First-principles data

Crystal, Symmetry, Case, Method, Remark, Result
Ba3YIrO6, R-3c, -, DFT-r2SCAN, -, ε(0) 15.0
monoclinic CuBiSrOSe2, "P2_1/m, No. 11", -, DFT-r2SCAN, -, square root of the per-axis mean-square displacement (MSD) of Sr at 0 K 0.043 angstrom; square root of the per-axis mean-square displacement (MSD) of Bi at 0 K 0.036 angstrom; square root of the per-axis mean-square displacement (MSD) of Cu at 0 K 0.058 angstrom; square root of the per-axis mean-square displacement (MSD) of O at 0 K 0.059 angstrom; square root of the per-axis mean-square displacement (MSD) of Se at 0 K 0.045 angstrom
scheelite-type silver metaperiodate, -, -, HSE06+SOC, -, thermopower of the undoped material at 900 K assuming DOS-proportional scattering -846 uV/K
Nb3S4, P63/m, -, DFT-r2SCAN, -, plasma frequency ωp 1.7 eV; rms Fermi velocity 0.19 ×10⁶ m/s; ω_log 19 meV; Allen–Dynes root-mean-square phonon frequency ω2 24 meV; λ⟨ω²⟩ 440 meV²; median phonon energy weighted by α²F(ω)/ω 19 meV
orthorhombic tantalum hemicarbide, "Pbcn, No. 60", -, DFT-r2SCAN, -, vibrational Helmholtz energy A_vib at 50 K 59 meV atom⁻¹; vibrational Helmholtz energy A_vib at 100 K 56 meV atom⁻¹; vibrational Helmholtz energy A_vib at 200 K 43 meV atom⁻¹; vibrational Helmholtz energy A_vib at 298 K 22 meV atom⁻¹; vibrational Helmholtz energy A_vib at 600 K -81 meV atom⁻¹; vibrational Helmholtz energy A_vib at 1000 K -273 meV atom⁻¹
rhombohedral WNiMg2O6, "R3, No. 146", at 300 K, r²SCAN+U, -, lattice thermal conductivity along the a axis 7.0 W/(m K); lattice thermal conductivity along [010] 7.0 W/(m K); κph ∥ c 7.1 W/(m K)
orthorhombic Nb16Ba3O23, "Cmmm, No. 65", -, DFT-r2SCAN, -, root-mean-square displacement of oxygen atoms along a at 298 K 0.070 angstrom; square root of the b-axis mean-square displacement of O at 298 K 0.072 angstrom; O c-axis RMS displacement at 298 K 0.072 angstrom
La2Ti4O11, C2/c, -, DFT-r2SCAN, -, Fröhlich α (electrons) 6.85; average energy of the polar longitudinal-optic modes 73 meV
orthorhombic AlCuLa2S5, "Cmc2_1, No. 36", at 300 K, DFT-r2SCAN, -, Λ_median of heat-carrying phonons 16 nm; median group velocity of heat-carrying phonons 2.3 km/s; median lifetime of the phonons responsible for heat conduction 5.9 ps
tetragonal AlInSb2, "I-42d, No. 122", at 600 K, r²SCAN+rVV10, -, Λ_median of heat-carrying phonons 290 nm; median group velocity of heat-carrying phonons 2.1 km/s; median lifetime of the phonons responsible for heat conduction 120 ps
TbSnGe, Cmcm, -, DFT-r2SCAN, -, rms Fermi velocity 0.78 ×10⁶ m/s; ω_log 12 meV; Allen–Dynes root-mean-square phonon frequency ω2 14 meV; λ⟨ω²⟩ 94 meV²; median phonon energy weighted by α²F(ω)/ω 13 meV; phonon cutoff energy 25 meV
orthorhombic potassium copper phosphate, "Cmce, No. 64", -, r²SCAN and HSE06, -, ε(0) 6.1
monoclinic Ge3SeS2, "P2_1/m, No. 11", -, r²SCAN+rVV10 and r²SCAN, -, Fröhlich α (electrons) 0.402; e⁻ polaron binding energy 11 meV; polaron-renormalized electron effective mass 0.21 m_e; hole Fröhlich parameter αh 0.802; binding energy of the hole polaron 23 meV; polaronic hole mass 0.88 m_e
orthorhombic NiLa4O8, "Cmmm, No. 65", -, r²SCAN+U, -, nearest-neighbour Ni–O distance 1.82 angstrom; nearest-neighbour La–O distance 2.27 angstrom
cubic quicklime, "Pm-3m, No. 221", -, DFT-r2SCAN, -, Fröhlich α (electrons) 2.74; e⁻ polaron binding energy 191 meV; polaron-renormalized electron effective mass 1.3 m_e; hole Fröhlich parameter αh 3.13; binding energy of the hole polaron 219 meV; polaronic hole mass 2.0 m_e
Heusler InAu2Er, -, -, DFT-r2SCAN, -, centre wavenumber of the strongest Raman band 66 1/cm
monoclinic PtTa2Se7, "C2/m, No. 12", -, r²SCAN+SOC, "The undoped crystal's own electrons and holes change the coefficient by 10 μV/K or more up to 10²⁰ per cm³ at 300 K, up to 10²¹ at 600 K and up to 10²¹ at 900 K, and the second set's often at heavier doping and lower temperature too. Those values, of which some even have their sign reversed, hang on the overlap, and on giving electrons and holes the same relaxation time. r2SCAN can close a real gap. HSE06 gives these bands no gap", electrical conductivity per relaxation time σ/τ of the undoped material at 300 K 17 ×10¹⁸ per Ω m s; electrical conductivity per relaxation time σ/τ of the undoped material at 600 K 17 ×10¹⁸ per Ω m s; electrical conductivity per relaxation time σ/τ of the undoped material at 900 K 18 ×10¹⁸ per Ω m s
Fe(C4H4N8)(SCN)2·2H2O, P-1, electrons, HSE06+SOC, "The electrons are so heavy that they may hop rather than move in bands, which the calculation assumes", absolute Seebeck coefficient S(T = 600 K) at doping level N = 1e+18 cm⁻³ -743 uV/K; absolute Seebeck coefficient S(T = 600 K) at doping level N = 1e+19 cm⁻³ -545 uV/K; absolute Seebeck coefficient S(T = 600 K) at doping level N = 1e+20 cm⁻³ -345 uV/K; absolute Seebeck coefficient S(T = 600 K) at doping level N = 1e+21 cm⁻³ -136 uV/K
orthorhombic CuYO3, "Pbcm, No. 57", free carriers (electrons), r²SCAN+SOC, "The undoped crystal's own electrons and holes change the coefficient by 10 μV/K or more up to 10¹⁸ per cm³ at 900 K, and the second set's often at heavier doping and lower temperature too. Those values hang on the gap, and on giving electrons and holes the same relaxation time. r2SCAN usually makes a gap too narrow. HSE06 gives these bands a gap of 2.53 eV", highest power factor normalised by the relaxation time at 300 K 25 ×10¹⁰ W/(m K² s); highest power factor normalised by the relaxation time at 600 K 47 ×10¹⁰ W/(m K² s); highest power factor normalised by the relaxation time at 900 K 55 ×10¹⁰ W/(m K² s)
monoclinic strontium aluminate, "C2, No. 5", -, DFT-r2SCAN, signs depend on the cell's orientation, d23 (SHG) 0.49 pm/V; d14 (SHG) -0.16 pm/V; d22 (SHG) 0.09 pm/V; d16 (SHG) -0.08 pm/V
C40 tantalum digermanide, -, -, DFT-r2SCAN, -, vibrational Helmholtz energy A_vib at 50 K 30 meV atom⁻¹; vibrational Helmholtz energy A_vib at 100 K 27 meV atom⁻¹; vibrational Helmholtz energy A_vib at 200 K 9 meV atom⁻¹; vibrational Helmholtz energy A_vib at 298 K -20 meV atom⁻¹; vibrational Helmholtz energy A_vib at 600 K -151 meV atom⁻¹; vibrational Helmholtz energy A_vib at 1000 K -385 meV atom⁻¹
Ba3NiIr2O9, P63/mmc, -, r²SCAN+U, -, Ba c-axis RMS displacement at 298 K 0.092 angstrom; rms displacement of Ba perpendicular to c at 298 K 0.084 angstrom; Ni c-axis RMS displacement at 298 K 0.072 angstrom; rms displacement of Ni perpendicular to c at 298 K 0.070 angstrom; Ir c-axis RMS displacement at 298 K 0.063 angstrom; rms displacement of Ir perpendicular to c at 298 K 0.061 angstrom
trigonal InScAg2O4, "P-3m1, No. 164", -, DFT-r2SCAN, -, max. phonon frequency 672 1/cm; zone-center wavenumber νLO of the highest longitudinal mode 671 1/cm; mean vibrational frequency 300 1/cm; Debye temperature from the first moment of the phonon density of states 575 K; largest phonon band gap 0 1/cm; vibrational energy at 0 K 55.7 meV atom⁻¹
tetragonal Mg4BaSi3, "P4/mmm, No. 123", -, DFT-r2SCAN, -, first moment of the normalized barium partial phonon density of states 89 1/cm; first moment of the normalized magnesium partial phonon density of states 218 1/cm; first moment of the normalized silicon partial phonon density of states 242 1/cm